DFT results

When SnSi7 (P-4m2) (on the lattice of GeSi7) is calculated with PET-OMat-S (machine-learned potential), the bulk modulus is 100 GPa.
When orthorhombic Hf2Mg3O7 (Cmc21) ((001)-plane biaxial strain: +3%) is calculated with LAK, the hole mass (harmonic mean over directions) is 0.961 m_e.
We ran PW91 on a two-dimensional crystal of CaH2O2 (remark: without LO-TO splitting) and found that its highest zone-center phonon is 3876 cm⁻¹.
When MnB2 (P6/mmm) (-2.4% biaxial strain in the (11-20) plane) is calculated with MACE-MPA-0 (machine-learned potential) (remark: not the ground state), the energy relative to the unstrained cell is 13.12 meV/atom and the mean in-plane stress, positive in tension is -12.82 GPa.